Calculated properties

Within HSE06, Al8Ge7SiO28 (P1, #1) is found to have a net moment of 0.0 μB/atom.
a (110)-oriented Mg6Ni surface (Cmcm, #63) (ISPIN = 1) was studied in r2SCAN, where its surface energy equals 0.8 J/m2.
Within r2SCAN, NiGa2Se4 (C2) is found to have a largest atomic moment of 1.38 μB, a magnetisation of 0.00 T and a lead of parallel spins over the best other order of -8.9 meV per magnetic atom.
a (11-21)-oriented ThNiAl surface (P-62m, #189) was studied in r2SCAN, where its adsorption energy of F by r2SCAN equals -2.457 eV.
Within r2SCAN, AgAlCr4Te8 (F-43m) is found to have a shear modulus of 25 GPa and a Young's modulus of 65 GPa.
Li2Pt3B (P4332, #212) was studied in r2SCAN, where its density equals 12.95 g/cm³, its energy above competing phases equals -3 meV/atom, its cohesive energy equals 5.00 eV/atom and its states at Fermi level equals 0.30 per eV per atom.
NaCuTe2 (P4/nmm, #129) was studied in r2SCAN, where its volume equals 26 Å³/atom.
Within HSE06, palladium thiophosphate (Pd3P2S8) (P-3m1, #164) is found to have a theoretical least direct gap of 2.79 eV and a theoretical band gap with spin-orbit coupling of 2.54 eV. Measurements on Pd3P2S8 (P-3m1) find an optical gap of 2.2 eV (approximate value).